Formula & Space group & Method & Remark & Mean electron effective mass [electron masses] \\
\hline
Ca6As3Br2Cl & P31m, trigonal & DFT-PBE & doubtful & 0.75 \\